DFT results

With r²SCAN, we obtain for H trapped at a vacancy of N in Ti2N (P42/mnm) (H next to 6 Ti) a minimum H-Ti distance of 2.03 Å and a d(H–V_N) with the vacancy at the nearest ideal N site of 0.00 Å.

With r²SCAN, we obtain for a H interstitial defect (H_{i}) in hexagonal titanium aluminum carbide (Ti2AlC) (#194) (another low-energy site, H coordinated by 3 Ti, 3 Al and 1 C, 2.07 Å from the nearest ideal Ti lattice site) a minimum H-Ti distance of 2.04 Å, a minimum H-Al distance of 2.21 Å and a minimum H-C distance of 2.33 Å.

With r²SCAN, we obtain for H bound to the Al vacancy in tetragonal titanium aluminide (TiAl) (#123) (H in 4-fold Ti coordination) (remark: run without spin, though r2SCAN would give the crystal moments) a minimum H-Ti distance of 2.01 Å and a d(H–V_Al) with the vacancy at the nearest ideal Al site of 1.47 Å.